{"compound": "Pt4Pd3", "space_group": "Immm", "system": "(100) surface, 5.5 Å film", "method": "r²SCAN", "mean distance to the nearest neighbour [Å]": 2.657, "distance between the film's outermost nuclei [Å]": 4.380, "shortest distance between two atoms [Å]": 2.628}
{"compound": "Co₃CuAl₂(110)", "space_group": "P4mm", "system": "3.9 Å thick film", "method": "r²SCAN", "mean distance to the nearest neighbour [Å]": 2.382, "distance between the film's outermost nuclei [Å]": 2.893, "shortest distance between two atoms [Å]": 2.285}
{"compound": "SrAg2Al2", "space_group": "I4/mmm", "system": "(100) surface, 6.5 Å film", "method": "r²SCAN", "mean distance to the nearest neighbour [Å]": 2.724, "distance between the film's outermost nuclei [Å]": 4.290, "shortest distance between two atoms [Å]": 2.524}
{"compound": "D019 Ti₃Sn(0001)", "system": "7.0 Å thick film", "method": "r²SCAN", "mean distance to the nearest neighbour [Å]": 2.869, "distance between the film's outermost nuclei [Å]": 5.277, "shortest distance between two atoms [Å]": 2.847}
{"compound": "TaNb₄Mn₅(110)", "space_group": "P4/mmm", "system": "8.6 Å thick film", "method": "r²SCAN", "mean distance to the nearest neighbour [Å]": 2.636, "distance between the film's outermost nuclei [Å]": 6.671, "shortest distance between two atoms [Å]": 2.623}
{"compound": "Ta₅W₄Zn", "system": "(101)-oriented film, roughly 13 Å in thickness, a {510} face of the cubic parent, outermost tantalum substituted with hafnium", "method": "GGA-PBEsol", "mean distance to the nearest neighbour [Å]": 2.712, "height between the outermost atoms [Å]": 12.13, "distance from a replaced site to the nearest atom of the rest of the film [Å]": 2.715}
{"compound": "Ag3PSe4", "space_group": "Pmn21", "system": "(100) surface, 11.8 Å film", "method": "r²SCAN", "mean distance to the nearest neighbour [Å]": 2.363, "distance between the film's outermost nuclei [Å]": 11.65, "shortest distance between two atoms [Å]": 2.184}
{"compound": "FeCoSi", "system": "(010)-oriented film, t ≈ 7 Å, outermost Co atoms replaced with Zr", "method": "GGA-PBEsol", "mean distance to the nearest neighbour [Å]": 2.324, "height between the outermost atoms [Å]": 7.258, "distance from a replaced site to the nearest atom of the rest of the film [Å]": 2.559}
{"compound": "Ni₅In(100)", "space_group": "Cmmm", "system": "5.5 Å thick film", "method": "GGA-PBEsol", "mean distance to the nearest neighbour [Å]": 2.437, "distance between the film's outermost nuclei [Å]": 4.167, "shortest distance between two atoms [Å]": 2.340}
{"compound": "TiTe", "space_group": "P4/nmm", "system": "sheet, 3 layers", "method": "r2SCAN+D3(BJ)", "mean distance to the nearest neighbour [Å]": 2.805, "height between the outermost atoms [Å]": 18.23, "mean spacing of the layers [Å]": 7.066}
{"compound": "Y₄SnTe₄(010)", "space_group": "C2/m", "system": "6.4 Å thick film", "method": "r²SCAN", "mean distance to the nearest neighbour [Å]": 2.995, "distance between the film's outermost nuclei [Å]": 4.872, "shortest distance between two atoms [Å]": 2.949}
{"compound": "Ta₁₂Cr(101̄1)", "space_group": "R3̄m", "system": "13.8 Å thick film", "method": "r²SCAN", "mean distance to the nearest neighbour [Å]": 2.682, "distance between the film's outermost nuclei [Å]": 13.02, "shortest distance between two atoms [Å]": 2.520}
{"compound": "Mg5Zn", "space_group": "P-6m2", "system": "(11-20) surface, 4.7 Å film", "method": "r²SCAN", "mean distance to the nearest neighbour [Å]": 2.881, "distance between the film's outermost nuclei [Å]": 3.133, "shortest distance between two atoms [Å]": 2.614}
{"compound": "AuSn₅Sb₄(100)", "space_group": "I4/mmm", "system": "8.5 Å thick film", "method": "r²SCAN", "mean distance to the nearest neighbour [Å]": 2.881, "distance between the film's outermost nuclei [Å]": 7.439, "shortest distance between two atoms [Å]": 2.762}
{"compound": "TaCo₂Te₃", "space_group": "P2₁/m", "system": "2D sheet, N = 2 layers", "method": "r2SCAN+rVV10", "mean distance to the nearest neighbour [Å]": 2.562, "height between the outermost atoms [Å]": 10.88, "mean spacing of the layers [Å]": 6.984}
{"compound": "WVS₄", "space_group": "Pmma", "system": "2D sheet, N = 2 layers", "method": "r2SCAN+D3(BJ)", "mean distance to the nearest neighbour [Å]": 2.359, "height between the outermost atoms [Å]": 9.083, "mean spacing of the layers [Å]": 6.056}